First-principles data

With r2SCAN+rVV10 on rescaled rev-vdW-DF2 geometries, we obtain for Cu in place of one Ru atom 2.3 Å below the Ru(10-11) surface (remark: the same calculation in rev-vdW-DF2 missed its lab check on pure metals) a substitution energy (Cu taken from solid Cu, Ru returned to solid Ru) of 1.12 eV and a segregation energy (from the like site 4.4 Å deep, negative if this site is favored) of 0.23 eV.
With LAK on r2SCAN geometries, we obtain for an O atom (bonded to 4 In; 3.81 Å from the defect) at interstitial H (charge -1; as H on metal; nearest metals In at 1.8 Å, In at 2.8 Å, Zn at 2.9 Å, Ga at 3.2 Å and In at 3.2 Å) in amorphous 10:1:1 indium-gallium-zinc oxide (remark: such values missed their lab check; a learned potential made the glass; usually not the lowest form at this charge; includes a lasting rearrangement of the glass) a quadrupole coupling C_Q of ¹⁷O of 1.66 MHz.